First-principles data

According to DFT-PBEsol, BeMgSe₂ [P4̄m2, No. 115] (remark: doubtful: the cell and its end members may not have kept one structure) has a ΔH_mix relative to MgSe (F4̄3m) and BeSe (F4̄3m) of 71.24 meV/atom.